DFT results

With PBEsol, we obtain for Na6GeTe (space group Pmmm) a formation energy of -0.24 eV/atom.
Calculations on tetragonal AlSnTe2 (space group #123) with PET-OMat-S (machine-learned potential) yield a formation energy of -0.19 eV/atom.
Calculations on As2STe2 (space group R3m) with PBE+D3(BJ) yield a formation energy of -0.05 eV/atom.
Calculations on rhombohedral Sr3CoIrO6 (space group #167) with PBEsol yield a formation energy of -2.00 eV/atom.
With r2SCAN, we obtain for orthorhombic NaK3H4 (space group #47) a formation energy of -0.26 eV/atom.
With LDA, we obtain for Rb2KVO8 (space group I-42m) (remark: doubtful: it includes the strain energy of another functional's geometry) a formation energy of -1.58 eV/atom.
Calculations on cubic RuRhAl2 (space group #225) with r2SCAN yield a formation energy of -1.01 eV/atom.
Calculations on TiO2(B) with optB88-vdW yield a formation energy of -3.50 eV/atom. In the lab, TiO2 (phase not stated) shows a formation enthalpy of -944.7 kJ/mol (298 K).
With MACE-MPA-0 (machine-learned potential), we obtain for tetragonal MnCo4Ni3 (space group #115) a formation energy of 0.00 eV/atom.
With LDA, we obtain for IrPdGe2 (space group P21) a formation energy of -0.26 eV/atom.
With LDA, we obtain for Hf3Se2S4 (space group P-1) (remark: doubtful: it includes the strain energy of another functional's geometry) a formation energy of -1.57 eV/atom.
Calculations on orthorhombic V3Mn2Ga6 (space group #59) with PBE yield a formation energy of -0.13 eV/atom.
Calculations on trigonal Cd2Ga2O5 (space group #164) with vdW-DF-cx (remark: doubtful: it includes the strain energy of another functional's geometry) yield a formation energy of -1.51 eV/atom.
Calculations on hexagonal NbMnFe4 (space group #187) with r2SCAN (remark: doubtful: it includes the strain energy of another functional's geometry) yield a formation energy of -0.02 eV/atom.
Calculations on orthorhombic Nb3Ru2Al3 (space group #25) with PBEsol (remark: doubtful: it includes the strain energy of another functional's geometry) yield a formation energy of -0.32 eV/atom.
With LDA, we obtain for TiGe3Si2N8 (space group Pm) (remark: doubtful: it includes the strain energy of another functional's geometry) a formation energy of -0.87 eV/atom.
With PET-MAD-S 1.6 (machine-learned potential), we obtain for rhombohedral YHfC2 (space group #166) a formation energy of -0.61 eV/atom.
With PBEsol, we obtain for ScInAlN3 (space group Imm2) a formation energy of -0.95 eV/atom.
Calculations on cubic KCuO (space group #216) with PBE yield a formation energy of -0.12 eV/atom.
With rev-vdW-DF2, we obtain for willemite-II Si3N4 a formation energy of -1.13 eV/atom. Measurements on Si3N4 (β, P63) find a formation enthalpy of -827.8 kJ/mol.
Calculations on 1T-PtSe2 (space group P-3m1) with rev-vdW-DF2 yield a formation energy of -0.36 eV/atom.
Calculations on monoclinic CdSnO3 (space group #8) with PBEsol yield a formation energy of -1.41 eV/atom.
Calculations on rhombohedral Ni3Au (space group #166) with SevenNet-l3i5 (machine-learned potential) yield a formation energy of 0.18 eV/atom.
Calculations on hexagonal ReBC (space group #186) with PBE yield a formation energy of 0.18 eV/atom.